When KMg4As3 (space group R-3m) is calculated with r2SCAN+rVV10, the electron mass m* in the basal (ab) plane is 0.22 m_e and the electron effective mass along c is 0.92 m_e.
We ran r2SCAN+U on monoclinic LaMnF7 (space group #14) and found that its electron m* at 8° relative to the c axis is 13 m_e, its effective mass of electrons along the crystallographic b axis is 22 m_e and its me* at 8° from the (100) plane normal is 36 m_e.
We ran r2SCAN on orthorhombic Ca2ZnAsP (space group #36) and found that its a-axis electron effective mass is 0.17 m_e, its electron effective mass along c is 0.88 m_e and its effective mass of electrons along the crystallographic b axis is 1.3 m_e.
We ran r2SCAN+rVV10 on triclinic C15H8O4 (space group #2) and found that its me* (⊥ ac) is 1.7 m_e, its effective mass of electrons at an angle of 3° to the crystallographic a axis is 2.2 m_e and its electron mass 2° off the ab-plane normal is 28 m_e.
When rhombohedral Ag3Sc3HfTe8 (space group #166) is calculated with r2SCAN+rVV10, the electron mass m* in the basal (ab) plane is 0.75 m_e and the electron effective mass along c is 0.51 m_e.
When rhombohedral Fr6SnCl8 (space group #148) is calculated with r2SCAN+rVV10, the electron mass m* in the basal (ab) plane is 1.2 m_e and the electron effective mass along c is 2.6 m_e.
We ran r2SCAN on orthorhombic Ce4AuN4Br3 (space group #38) and found that its effective mass of electrons along the crystallographic b axis is 34 m_e and its a-axis electron effective mass is 41 m_e.
We ran r2SCAN on trigonal SrTi(AsO4)2 (space group #147) and found that its electron mass m* in the basal (ab) plane is 2.3 m_e and its electron effective mass along c is 9.6 m_e.
We ran r2SCAN on trigonal CsNaHgF6 (space group #149) and found that its electron mass m* in the basal (ab) plane is 18 m_e.
When C13H14Cl2CoN2 (space group P21/m) is calculated with r2SCAN+rVV10, the a-axis electron effective mass is 7.1 m_e and the effective mass of electrons along the crystallographic b axis is 7.2 m_e.
When trigonal La6MgGe2Se14 (space group #143) is calculated with r2SCAN+rVV10, the electron mass m* in the basal (ab) plane is 1.6 m_e and the electron effective mass along c is 0.47 m_e.
We ran r2SCAN+rVV10 on Zn2HfCl8 (space group C2/m) and found that its effective mass of electrons along the crystallographic b axis is 3.5 m_e and its effective mass of electrons at an angle of 4° to the crystallographic a axis is 32 m_e.